We ran SG4 on Si substituting for C (next to 2 Nb, 3 Ta and 1 Ti) in Ta3Nb2TiC6 (P-1) (1 in 12) (remark: doubtful: it includes the strain energy of another functional's geometry) and found that its substitution energy is 3.26 eV. When Ni substituting for Cu in CaCuO2 (P4/mmm) (1 in 8) is calculated with LDA (remark: doubtful), the density of states within about 0.4 eV of the Fermi level is 0.384 states/eV per atom. When the neutral As vacancy (site 2 of 4) in Al$_5$InP$_2$As$_4$ (Pm) (24-atom supercell, referenced to the pure elements) is calculated with MS2 (remark: doubtful: it includes the strain energy of another functional's geometry), the formation energy is 2.86 eV. When Pd$_8$NbTi$_2$ (C2/m) is calculated with LDA, the calculated band gap is 0.00 eV. When Zn substituting for Cd (site 5 of 6) in Cd6Se5Te (Pm) (1 in 12) is calculated with PBEsol0, the calculated widest gap near the Fermi level is 1.723 eV and the calculated gap between filled and empty levels is 1.723 eV. We ran SevenNet-l3i5 (machine-learned potential) on Ag2SiSe3 (Cmc21) and found that its formation energy is -0.27 eV/atom. We ran r²SCAN on InRh$_2$Nb$_2$Sb (I$\bar{4}$2d) and found that its formation energy is -0.54 eV/atom. We ran AM05 on the neutral Cu vacancy (site 2 of 5) in Sn$_8$Cu$_7$Au (P2/m) (32 atoms/cell) and found that its density of states within about 0.4 eV of the Fermi level is 0.346 states/eV per atom. We ran PBEsol on Al$_3$Cu$_4$W (P4/mmm) and found that its volume is 12.9 Å³/atom. When Sn-site Al in Sn$_2$CuNi (P$\bar{3}$m1) (sublattice concentration 1/18) is calculated with SevenNet-0 (machine-learned potential), the substitution energy is -0.17 eV. We ran r²SCAN+D3(BJ) on a neutral Pd-on-Cu antisite in Zr2Pd2Cu2GaAl (P-4m2) (32-atom cell) and found that its density of states within about 0.4 eV of the Fermi level is 0.410 states/eV per atom. When the (0001) surface of Au3In3Sb (R-3) (11.2 Å film) is calculated with PBEsol, the surface energy is 0.50 J/m2. We ran PBEsol on the (010) surface of Pb3CdSeTe3 (Cm) (11.0 Å film) and found that its surface energy is 0.40 J/m2. We ran r²SCAN on the (10$\bar{1}$0) face of CuMgP (P6$_3$mc) (6.8 Å thick layer) and found that its calculated band gap is 0.35 eV. When the (010) face of In$_2$Rb$_2$As$_2$O (C2/m) (8.6 Å thick layer) is calculated with r²SCAN, the surface energy is 0.55 J/m2. We ran PBEsol on CoRhLa$_6$ (R$\bar{3}$) and found that its elastic constant C33 is 63.63 GPa, its elastic constant C44 is 13.22 GPa, its Poisson's ratio (Hill average) is 0.324, its longitudinal speed of sound in a polycrystal is 2.916 km/s, its transverse speed of sound in a polycrystal is 1.487 km/s and its elastic Debye temperature is 156.3 K.